DFT results

A C atom (in C9H24HfN3; bonded to 2 H, N and C; one of 3 alike) of the adsorbed product of the step N-H* + Hf(NEtMe)4 → N-Hf(NEtMe)3* + HNEtMe on α-cristobalite SiO₂(101) surface with 4.9 NH₂ groups per nm² (θ = 0.61 nm⁻²) was studied in r2SCAN on r2SCAN+rVV10 geometries (remark: one of several forms of this termination; the surface is metastable, as it has a lower form; the product may have lower forms), where its Bader effective charge of carbon in the ground state equals 0.36 e, its atoms-in-molecules (AIM) charge on C with the core vacancy present and its charge counted equals -0.74 e, its ΔN_Bader of the adsorbate (core-hole state minus ground state, overestimates charge transfer) equals 0.09 and its full span of initial-state C 1s XPS shifts within the set of like atoms (highest − lowest) equals 0.19 eV.